Simulation summary

Crystal	Space group	System	Method	Remark	Result
CaGa5Sc4	No. 123	-	v2-sregTM	-	density of states within about 0.4 eV of the Fermi level 0.555 states/eV per atom
CNNb2Ta2(11-20) slab	No. 156	slab thickness = 4.7 Å	r2SCAN+rVV10	-	work function 3.57 eV
Ca2CuGe3Pt4	No. 115	neutral vacant Ge site (5-fold site), 30-atom simulation cell, with respect to the elemental phases	PBEsol	-	formation energy 2.02 eV
C2Ge5Si5	No. 1	substitutional As on the Si site (site 5 of 5), 1-in-10 replacement	HSE06	-	density of states within about 0.4 eV of the Fermi level 0.141 states/eV per atom
Hf3O8Zr	No. 38	neutral vacant O site (site 5 of 6), supercell size: 24 atoms	GW (G0W0@PBEsol)	-	calculated widest gap near the Fermi level 2.885 eV; calculated gap between filled and empty levels 2.510 eV
FePd6W	No. 123	substitutional Cu on the Fe site, 1-in-4 replacement	HSEsol	doubtful: the cells may be in different spin or electronic states, so their differences needn't come from the stated change	density of states within about 0.4 eV of the Fermi level 0.282 states/eV per atom; spin polarisation near the Fermi level 7.82 %
Br6Cs2IrLi(11-20) slab	No. 164	slab thickness = 14.9 Å	HSE06	-	mean distance to the nearest neighbour 2.736 Å; distance between the film's outermost nuclei 14.76 Å; shortest distance between two atoms 2.484 Å
I4RbTl3	No. 65	neutral antisite Tl on the Rb sublattice, 32-atom simulation cell, with respect to the elemental phases	r2SCAN-L	doubtful: it includes the strain energy of another functional's geometry	formation energy 1.71 eV
Hf2ZrCoCu2Al3	Amm2	(010) surface, 16.7 Å film	HSE06	-	density of states within about 0.2 eV of the Fermi level 0.469 states/eV per atom
CdCu2S2Se2Sn	No. 5	substitutional Br on the Se site, 1-in-8 replacement	r2SCAN+SOC	doubtful: it includes the strain energy of another functional's geometry	substitution energy 0.44 eV
Ga2Al2BN5	Imm2	Si substituting for N (site 1 of 5), 10% Si	LDA	-	calculated gap between filled and empty levels 0.000 eV
Sn2Ge3SeTe4	R3m	(11-20) surface, 8.5 Å film	MACE-MPA-0 (machine-learned potential)	-	surface energy 0.20 J/m²
Au3NbTe4	No. 215	substitutional Cd on the Au site, 1-in-12 replacement	AM05	-	substitution energy 0.34 eV
Cd3O4Zn	No. 31	substitutional Au on the Zn site, 1-in-4 replacement	r2SCAN	-	net spin moment of the cell 0.959 μB; largest spin moment on one atom 0.306 μB
Fe2MoPt3(110) slab	No. 123	slab thickness = 7.6 Å	WC	-	density of states within about 0.2 eV of the Fermi level 0.987 states/eV per atom; spin polarisation near the Fermi level -35.29 %; largest spin moment on one atom 3.241 μB
CuF6Y	No. 148	substitutional Zn on the Cu site, 1-in-4 replacement	HISS	doubtful: it relaxed to a cell whose proportions differ from the given one's by over 8%	calculated widest gap near the Fermi level 5.087 eV; calculated gap between filled and empty levels 0.000 eV; net spin moment of the cell 7 μB; largest spin moment on one atom 1.414 μB